When AgCu(BF4)2 (space group P-3m1, No. 164) is calculated with r2SCAN shifted to the HSE06 gap, the refractive index at long wavelengths is 1.41, the electronic permittivity is 1.99, the refractive index at 589 nm is 1.42, the birefringence at long wavelengths is 0.002, the birefringence at 589 nm is 0.002 and the Abbe number is 76.
When RbBaUSe4 (space group I4mm, No. 107) is calculated with r2SCAN+rVV10 shifted to the HSE06 gap, the refractive index at long wavelengths is 2.50, the electronic permittivity is 6.26, the refractive index at 589 nm is 3.41, the birefringence at long wavelengths is 0.020, the birefringence at 589 nm is 0.836 and the onset of direct absorption at 1 per μm is 1.72 eV.
We ran r2SCAN shifted to the HSE06 gap on BaMgZnS3 (space group Cmcm, No. 63) and found that its refractive index at long wavelengths is 2.25, its electronic permittivity is 5.05, its refractive index at 589 nm is 2.33, its birefringence at long wavelengths is 0.010, its birefringence at 589 nm is 0.010 and its Abbe number is 21.
We ran r2SCAN+rVV10 shifted to the HSE06 gap on CsRb2Cd2Cl7 (space group I4/mmm, No. 139) and found that its refractive index at long wavelengths is 1.72, its electronic permittivity is 2.94, its refractive index at 589 nm is 1.74, its birefringence at long wavelengths is 0.003, its birefringence at 589 nm is 0.003 and its Abbe number is 36.
We ran r2SCAN+U shifted to the HSE06 gap on RbCdMoF6 (space group Imma, No. 74) and found that its refractive index at long wavelengths is 1.49, its electronic permittivity is 2.23, its refractive index at 589 nm is 1.51, its birefringence at long wavelengths is 0.011, its birefringence at 589 nm is 0.011 and its Abbe number is 53.
When KH2Cl3 (space group C2/c) is calculated with r2SCAN shifted to the HSE06 gap, the refractive index at long wavelengths is 1.60, the electronic permittivity is 2.56, the refractive index at 589 nm is 1.62, the birefringence at long wavelengths is 0.145, the birefringence at 589 nm is 0.155 and the Abbe number is 47.
We ran r2SCAN shifted to the HSE06 gap on SbOCl (space group P21/c) and found that its refractive index at long wavelengths is 2.02, its electronic permittivity is 4.10, its refractive index at 589 nm is 2.09, its birefringence at long wavelengths is 0.068, its birefringence at 589 nm is 0.081 and its Abbe number is 21.
When NH4SbF6 (space group C2/c) is calculated with r2SCAN+rVV10 shifted to the HSE06 gap, the refractive index at long wavelengths is 1.45, the electronic permittivity is 2.09, the refractive index at 589 nm is 1.45, the birefringence at long wavelengths is 0.008, the birefringence at 589 nm is 0.009 and the Abbe number is 92.
We ran r2SCAN shifted to the HSE06 gap on Ca6N3Br2Cl (space group P-3m1) and found that its refractive index at long wavelengths is 2.07, its electronic permittivity is 4.31, its refractive index at 589 nm is 2.16, its birefringence at long wavelengths is 0.024, its birefringence at 589 nm is 0.023 and its Abbe number is 17.
When Li3Y2PuS6 (space group C2/m, No. 12) is calculated with r2SCAN shifted to the HSE06 gap, the refractive index at long wavelengths is 2.26, the electronic permittivity is 5.10, the refractive index at 589 nm is 2.36, the birefringence at long wavelengths is 0.132, the birefringence at 589 nm is 0.169 and the onset of direct absorption at 1 per μm is 2.72 eV.
We ran r2SCAN shifted to the HSE06 gap on PbS3O10 (space group Pbcn, No. 60) and found that its refractive index at long wavelengths is 1.70, its electronic permittivity is 2.91, its refractive index at 589 nm is 1.72, its birefringence at long wavelengths is 0.004, its birefringence at 589 nm is 0.004 and its Abbe number is 55.
When Na4(AsO4)(OH) (space group Pnma, No. 62) is calculated with r2SCAN shifted to the HSE06 gap, the refractive index at long wavelengths is 1.56, the electronic permittivity is 2.43, the refractive index at 589 nm is 1.58, the birefringence at long wavelengths is 0.009, the birefringence at 589 nm is 0.008 and the Abbe number is 51.